amorphous In-Zn oxide (In:Zn = 1:3), Zn atom (bonded to 4 O; 3.79 Å from the defect) at an O vacancy (charge +2; the missing O was bonded to 4 Zn; nearest metals Zn at 2.2 Å, Zn at 2.4 Å, Zn at 2.5 Å, Zn at 2.8 Å and Zn at 3.5 Å) | HSE06 on r2SCAN geometries (remark: such values missed their lab check; a learned potential made the glass) | ⁶⁷Zn quadrupolar coupling constant C_Q: 24.7 MHz
interstitial W atom in phosphosilicate glass with P/Si ratio 1/8, q = +2, midgap Fermi level, mean over the most stable site in each supercell | HSE06 on r2SCAN geometries (remark: not checked against measurements; the glass is a bond-switching model; this method may prefer other sites) | solution energy relative to a free tungsten atom: -2.26 eV
Si-terminated IrSi(011) slab with one Ir atom substituted for Si in its uppermost atomic plane, indices refer to a cell with b < a < c | r2SCAN+rVV10 on rescaled rev-vdW-DF2 geometries (remark: the same calculation in rev-vdW-DF2 missed its lab check on pure metals) | reaction energy ΔE for host + Ir(s) → Ir-substituted host + Si(s): 2.77 eV
4H-silicon carbide, complex formed by vanadium substituting for silicon and a fluorine interstitial defect, ground-state configuration in each charge state | DFT (r2SCAN) (remark: not checked against measurements) | (0/1-) CTL above the VBM: 1.26 eV | pressure coefficient of ε(0/-1) − E_V: 11 meV/GPa | d(E_C − E_T)/dp, 0/-1 level: -9 meV/GPa
(2×1)-reconstructed Si0.5Ge0.5(100) with each dimer atom capped by a single H, adsorbed product of the step Si-H* + MgCp2 → Si-Mg(C5H5)* + CpH, coverage = 0.82/nm2 | r2SCAN on r2SCAN+rVV10 geometries (remark: one random arrangement of the alloy; the product may have lower forms) | vacuum-level shift upon adsorption (vs. the adsorbate-free surface): -0.29 eV
amorphous indium zinc oxide with an atomic In:Zn ratio of 5:1, O atom (bonded to 3 In at 2.03 to 2.11 Å), non-defective cell, melt-quench realization 5 | HSE06 on r2SCAN geometries (remark: such values missed their lab check; a learned potential made the glass) | ¹⁷O C_Q: 2.98 MHz
low-cristobalite SiO2(101) carrying 4.9 single (Q³) SiOH groups per 100 Å², reaction B-O-H* + AlMe3 → B-O-AlMe2* + CH4 (next cycle's ligand exchange; following O-H* + BCl3 → O-BCl2* + HCl and then O-BCl2* + H2O → O-BCl(OH)* + HCl and then O-BCl(OH)* + H2O → O-B(OH)2* + HCl; the grafted B is bonded to one O of the surface), periodic cell with a 1.63 nm² cross section | transition-state theory on r2SCAN+rVV10 (remark: this method missed its lab check on barriers) | log10(r/s⁻¹) per free site from the gas at 1 Torr and 400 °C: 4.5 | common logarithm of the rate coefficient in s⁻¹ for reaction from the adsorbed state at T = 100 °C: 6.5 | common logarithm of the rate coefficient in s⁻¹ for reaction from the adsorbed state at T = 200 °C: 7.9 | common logarithm of the rate coefficient in s⁻¹ for reaction from the adsorbed state at T = 300 °C: 8.9 | common logarithm of the rate coefficient in s⁻¹ for reaction from the adsorbed state at T = 400 °C: 9.5
rhombohedral LaAlO3 in R-3c, interstitial H next to interstitial H, charge +2, atom: O with 1 H at 0.98 Å, 2 Al at 1.96 to 2.03 Å and 4 La at 2.59 to 3.03 Å, 1.0 Å from the defect | HSE06 ΔSCF on r2SCAN geometries (remark: such values missed their lab check) | O 1s core-level binding energy shift from the defect-free crystal: 2.64 eV
oxygen vacancy (V_O) in amorphous gallium zinc oxide with Ga:Zn = 1:2, average over sites | HSE06 (relaxed in HSE06) (remark: a learned potential made the glass; not checked against measurements; the RPA puts such levels lower in energy) | (2+/0) CTL below the CBM: 0.25 eV | +2/0 defect level depth below the conduction band edge (positive = below E_C), after any hop to a lower-energy site in each charge state: 0.14 eV
zinc-blende GaP in F-43m, O on P's site next to Si on Ga's site, charge -1, spin 1/2, about C1 symmetry, nucleus: Ga with 4 P at 2.37 to 2.39 Å, 7.09 Å from the atom with the most spin | PBEsol on HSE06 geometries (remark: this charge is never the stable one; the isotropic part lacks core polarization) | ⁶⁹Ga isotropic hyperfine coupling: 166 MHz | dipolar hyperfine coupling T(⁶⁹Ga) (A∥ = A_iso + 2T): 5.67 MHz
polar orthorhombic (Pca21) HfO2 with S on 6.25% of the anion sites, stress-free, Hf32O60S4 cell, uniform polarization reversal with oxygen crossing the cation planes, through Pbcm | r2SCAN+rVV10 (remark: not checked against measurements) | polarization reversal barrier: 91.4 meV per formula unit | end-point energy difference of the switching path (final minus initial) at fixed dopant arrangement: -0.1 meV per formula unit | P_s = ΔP/2 along the c axis: 54.9 μC/cm2
W2C in P-31m, Mn on C's site, the lowest of the inequivalent sites | PBEsol on r2SCAN geometries (remark: not checked against measurements) | Mn impurity formation energy, referenced to bulk Mn and diamond: 3.67 eV